DFT results

Pb3 S2 Se1 in Immm, orthorhombic by PBEsol -> bulk modulus 58 GPa